- a-InGaZnO4 (low density, 5.24 g/cc), O atom (bonded to 2 In and 1 Ga; 2.67 Å from the defect) at an O vacancy (charge +2; the missing O was bonded to 1 Ga and 3 Zn; nearest metals Zn at 1.8 Å, Ga at 2.0 Å, Zn at 2.8 Å, Zn at 2.8 Å and In at 3.5 Å): r²SCAN (remark: not checked against measurements; a learned potential made the glass; includes a lasting rearrangement of the glass; without the cell's charged background, about 0.2 eV higher per unit of positive charge; with the core hole its sign may differ) initial-state O 1s core-level binding energy shift relative to the O average in the defect-free film 0.30 eV, initial-state contribution to the O 1s binding energy shift, referenced to the same atom with no defect present 0.18 eV